Crystal; Space group; System; Functional; Remark; Substitution energy E_sub [eV]
Cu2HgSnS2Te2; C2, No. 5; Zn on the Cu site (Zn_Cu), 1 in 8; r2SCAN+SOC; doubtful: it includes the strain energy of another functional's geometry; -0.2